Calculated properties

PBEsol gives Nb2AsP (#7) an energy relative to the composition-weighted average of NbP and NbAs in their I41md forms of 17.64 meV/atom.